First-principles data

r2SCAN+rVV10 predicts that the etch step H2O2(g) → H2O (near the surface, with no covalent bond to it) + O (on its neighbour Si and the site's own Si), with the surface's Si-Si (the named bond) parted (the first reaction of H2O2 near the Si-Si back bond of (*Si)2SiF2; once the site has reacted with 1 HF) on Si(111) with one H on each top Si atom (surface area of 1.15 nm² per cell) has a ZPE correction to the activation energy from the adsorbed state of -0.04 eV, a zero-point correction to the apparent activation barrier, measured from the separated reactants of 0.01 eV, a ZPE contribution to the adsorption energy of the unreacted adsorbed state of 0.04 eV and a ZPE correction to the reaction energy (separated reactants → product) of 0.03 eV.